Formula  Theory  Remark  Constant-volume specific heat (harmonic approximation, 100 K) [J/(g K)]  Constant-volume specific heat (harmonic approximation, 150 K) [J/(g K)]  Constant-volume specific heat (harmonic approximation, 200 K) [J/(g K)]  Constant-volume specific heat (harmonic approximation, 250 K) [J/(g K)]  Constant-volume specific heat (harmonic approximation, 300 K) [J/(g K)]  Constant-volume specific heat (harmonic approximation, 400 K) [J/(g K)]
amorphous Ti0.39Hf0.37Zr0.24O2  r2SCAN+rVV10  a learned potential made the glass  0.154  0.241  0.310  0.363  0.401  0.450